methylated amorphous SiO2 (a model of SiOCH), with 2.8 Si-CH3 and 1.4 OH per nm², carrying the product of O-H* + MoO2Br2 → O-MoO2Br* + HBr, reaction MoO2Br* + H2 → MoHOBr(OH)*, 1.45 nm² cell, gas at 10 Pa by transition-state theory on ωB97M-V//r2SCAN+rVV10 (remark: not checked against measurements; one patch of a glass that a learned potential made; the product can fall back, so it assumes a further step that takes 1 s; the slab may have a lower form; with estimated vibrations) → log10 of the net turnover frequency in s⁻¹ at 150 °C, neglecting competing reactions -17.6, log10 of the net turnover frequency in s⁻¹ at 250 °C, neglecting competing reactions -15.8, log10 of the net turnover frequency in s⁻¹ at 350 °C, neglecting competing reactions -15.2, log10 of the net turnover frequency in s⁻¹ at 450 °C, neglecting competing reactions -14.7